compound, theory, remark, result
*CHCCHCCCHCHO → *CHCCHCCCHCO + *H over Ru(10-11), rev-vdW-DF2, this method missed its lab check, Ea from the adsorbed reactant 0.10 eV; ETS relative to the gas-phase reactant -7.58 eV
breakdown of Mo(CO)2 already adsorbed on molybdenum (111) into Mo(CO)* and CO*, optB88-vdW//rev-vdW-DF2, the same calculation in rev-vdW-DF2 missed its lab check; the saddle has no imaginary mode on a rigid slab, Ea from the adsorbed reactant 0.36 eV
*OOH → *O2 + *H over Rh(111), rev-vdW-DF2, "this method missed its lab check; a bond is so stretched that an adsorbate may be little more than its pieces; the barrier may be far too high, as the path may not begin at the reactant's lowest pose; only an estimate, as no saddle converged", Ea from the adsorbed reactant 0.38 eV